Simulation summary

GGA-PBEsol predicts that Mg<sub>4</sub>Cu<sub>2</sub>S<sub>5</sub>O in C2/m, no. 12 has an average of the 7 shortest interatomic distances from the Mg site of 2.616 Å.